1. amorphous InGaZnO4 with a low mass density of 5.24 g cm⁻³, In atom (bonded to 6 O; 3.85 Å from the defect) at an O vacancy holding one H (charge -1; as H on metal; the missing O was bonded to 2 In, 1 Ga and 1 Zn; nearest metals Zn at 1.8 Å, Ga at 1.9 Å, In at 2.0 Å, In at 2.6 Å and In at 3.8 Å): LAK on r2SCAN geometries (remark: such values missed their lab check, which had only other elements; a learned potential made the glass; it may ionize in a larger cell; metals trap two of the electrons, and in HSE06 such forms are almost never as stable as charge +1) ¹¹⁵In NMR quadrupolar coupling parameter C_Q -172 MHz